r2SCAN run on B20 MnGe, at 600 K finished: cubic force at classical thermal amplitudes (% of harmonic) = 29, four-phonon share of heat-carrying phonon scattering in per cent = 9, wave-like tunneling share of κL in percent = 13
r2SCAN run on orthorhombic Y2TeO6 [P212121, orthorhombic] (remark: signs depend on the cell's orientation) finished: piezoelectric modulus e14 = 0.19 C/m², piezoelectric modulus e25 = 0.39 C/m², piezoelectric modulus e36 = 0.11 C/m²
HSE06 + spin-orbit coupling run on cubic ordered In0.25Al0.75P [P-43m, cubic], conduction-band electrons finished: (S²σ/τ)_max at T = 600 K subject to abs(S) ≥ 100 μV/K = 29 ×10¹⁰ W/(m K² s)
r2SCAN run on trigonal ZnScInF6 [P312, trigonal] finished: Zn phonon band center = 180 cm^-1, Sc phonon band center = 300 cm^-1, In phonon band center = 49 cm^-1, F phonon band center = 260 cm^-1
r²SCAN+rVV10 run on orthorhombic K3MoO(SH)S3 [Pmn21, orthorhombic] finished: √⟨u²⟩ per Cartesian component for K at 298 K = 0.155 angstrom, √⟨u²⟩ per Cartesian component for Mo at 298 K = 0.118 angstrom, √⟨u²⟩ per Cartesian component for O at 298 K = 0.153 angstrom, √⟨u²⟩ per Cartesian component for H at 298 K = 0.241 angstrom, √⟨u²⟩ per Cartesian component for S at 298 K = 0.150 angstrom
HSE06 + spin-orbit coupling run on BaGa2Se2S2 [Cccm], holes finished: Seebeck coefficient S at T = 600 K and doping concentration 1e+18 cm⁻³ = 613 uV/K, Seebeck coefficient S at T = 600 K and doping concentration 1e+19 cm⁻³ = 416 uV/K, Seebeck coefficient S at T = 600 K and doping concentration 1e+20 cm⁻³ = 225 uV/K, Seebeck coefficient S at T = 600 K and doping concentration 1e+21 cm⁻³ = 72 uV/K
r2SCAN run on orthorhombic Sr2Sn [Pnma, orthorhombic], XPS Sr 3d signal, reference: strontium, in space group 225 finished: EB referred to the valence-band maximum (VBM) = 133.62 eV, core-level binding energy shift = -0.58 eV, initial-state CLS = -0.86 eV, final-state screening contribution to the chemical shift = 0.28 eV
HSE06 + spin-orbit coupling run on orthorhombic CsCuO [Cmcm, orthorhombic], conduction-band electrons finished: (S²σ/τ)_max at T = 300 K = 13 ×10¹⁰ W/(m K² s), (S²σ/τ)_max at T = 600 K = 29 ×10¹⁰ W/(m K² s), (S²σ/τ)_max at T = 900 K = 45 ×10¹⁰ W/(m K² s)